Computed values

r2SCAN+rVV10 gives monoclinic C₁₄H₁₈I₂N₂P₂ (space group P2₁) a calculated direct band gap with SOC of 2.12 eV.

r2SCAN meta-GGA gives Bi2ScO4F (space group P4/mmm) a calculated direct band gap with SOC of 1.89 eV.

r2SCAN meta-GGA gives tetragonal RaCaGe (space group P4/nmm) a calculated direct band gap with SOC of 0.19 eV.

r2SCAN+rVV10 gives RbHf2Br9 (space group P2/c) a calculated direct band gap with SOC of 3.35 eV.

r2SCAN+rVV10 predicts that monoclinic Tl₃Br₅Cl (space group C2/m) has a calculated direct band gap with SOC of 1.17 eV.

r2SCAN meta-GGA gives orthorhombic Na₅IO₄Cl₂ (space group Amm2) a calculated direct band gap with SOC of 3.69 eV.

r2SCAN+rVV10 gives triclinic C₁₁H₁₂FIN₄O₃ (space group P1) a calculated direct band gap with SOC of 3.26 eV.

r2SCAN+rVV10 predicts that tetragonal K₂GaI₅ (space group I4mm) has a calculated direct band gap with SOC of 1.53 eV.

r2SCAN meta-GGA predicts that orthorhombic Rb₂OsF₈ (space group Imm2) has a calculated direct band gap with SOC of 1.35 eV.

r2SCAN meta-GGA predicts that cubic Cs₂PtF₆ (space group Fm3̄m) has a calculated direct band gap with SOC of 3.06 eV.

r2SCAN+rVV10 predicts that monoclinic La₄MgTe₇ (space group Cm) has a calculated direct band gap with SOC of 0.93 eV.

r2SCAN+rVV10 predicts that orthorhombic K₂TlCdCl₅ (space group Immm) has a calculated direct band gap with SOC of 4.03 eV.

r2SCAN meta-GGA predicts that monoclinic TlCaO₂Cl (space group P2₁/m) has a calculated direct band gap with SOC of 2.63 eV.

r2SCAN meta-GGA gives Ta2Pd3Se8 (space group Pbam) a calculated direct band gap with SOC of 0.96 eV.

r2SCAN+rVV10 gives orthorhombic CsTlPdBr₄ (space group Pmmm) a calculated direct band gap with SOC of 1.38 eV.

r2SCAN+rVV10 gives TlNbOCl4 (space group Pbca) a calculated direct band gap with SOC of 2.26 eV.

r2SCAN meta-GGA gives hexagonal AcHS (space group P6₃/mmc) a calculated direct band gap with SOC of 3.13 eV.

r2SCAN+rVV10 predicts that Na3CuSnSe4 (space group P21/c) has a calculated direct band gap with SOC of 1.06 eV.

r2SCAN+rVV10 gives triclinic ZnIn₂TeS₃ (space group P1) a calculated direct band gap with SOC of 1.48 eV.

r2SCAN+rVV10 predicts that K2ThCl6 (space group P21/c) has a calculated direct band gap with SOC of 5.25 eV.

r2SCAN meta-GGA predicts that monoclinic K₂SrPbF₈ (space group P2/m) has a calculated direct band gap with SOC of 2.48 eV.

r2SCAN meta-GGA gives orthorhombic SrHgCd₂F₈ (space group Pmmm) a calculated direct band gap with SOC of 2.94 eV.

r2SCAN+rVV10 predicts that monoclinic C₁₄H₁₄Cu₂I₂N₄ (space group C2/c) has a calculated direct band gap with SOC of 1.16 eV.

r2SCAN meta-GGA gives orthorhombic Ca₃TaN₃ (space group Cmcm) a calculated direct band gap with SOC of 0.97 eV.